{"formula": "tetragonal (P42/nmc) HfO2 with La on 12.5% of the cation sites and compensating vacancies on 3.12% of the O sites, with the dopants filling adjacent cation planes in turn, normal to the polar phase's c axis", "case": "stress-free, Hf28La4O62 cell", "xc": "PBEsol", "remark": "the same calculation in r2SCAN+rVV10 missed its lab check; the tetragonal cell is distorted, and is tetragonal only on average; the cell is held, and may deform if free", "εr^S (static, mean)": 31.8, "lowest principal low-frequency permittivity at constant strain, electronic plus ionic": 27.7, "intermediate principal value of the clamped static dielectric tensor": 30.2, "largest eigenvalue of the static dielectric tensor at fixed strain": 37.6}
{"formula": "surface reaction SiHCl3* → SiHCl2* + Cl* over Si-terminated CoSi2(111) with a preadsorbed ethylcyclopentadienyl density of 3.4 per nm²", "case": "surface cell area 1.49 nm²", "xc": "harmonic transition-state theory on optB88-vdW//rev-vdW-DF2", "remark": "the same calculation in rev-vdW-DF2 missed its lab check on clean surfaces' barriers; the layer rearranges into a lower form than its reference; the layer has a lower arrangement that the search missed; the barrier may be too high, as the path starts above the reactants' lowest state; the barrier may be too low, as DFT didn't follow the whole path", "300 °C reverse rate constant per site at unit coverages, log10(k/s⁻¹)": -1.2}
{"formula": "gaseous Rh(cod)", "case": "name: (1,5-cyclooctadiene)rhodium", "xc": "G0W0@ωB97X-D3(BJ)//ωB97X-D3(BJ)", "remark": "not checked against measurements", "binding energy of occupied level 1 counted down from the HOMO, degenerate levels counted once [eV]": 6.0, "binding energy of occupied level 2 counted down from the HOMO, degenerate levels counted once [eV]": 6.8, "binding energy of occupied level 3 counted down from the HOMO, degenerate levels counted once [eV]": 7.3, "binding energy of occupied level 4 counted down from the HOMO, degenerate levels counted once [eV]": 7.4, "binding energy of occupied level 5 counted down from the HOMO, degenerate levels counted once [eV]": 7.7, "binding energy of occupied level 6 counted down from the HOMO, degenerate levels counted once [eV]": 7.8}
{"formula": "rhodium aluminide (RhAl)", "sg": "Pm-3m", "case": "phosphorus trapped by the rhodium vacancy", "xc": "r²SCAN+rVV10 on rescaled r²SCAN geometries", "remark": "not checked against measurements; the small cell strains the interstitial, raising its energy", "log10 of the vacancy concentration per host atom required to trap 50% of the P at 100 °C": -57.0, "log10 of the vacancy concentration per host atom required to trap 50% of the P at 400 °C": -31.7, "log10 of the vacancy concentration per host atom required to trap 50% of the P at 800 °C": -20.0}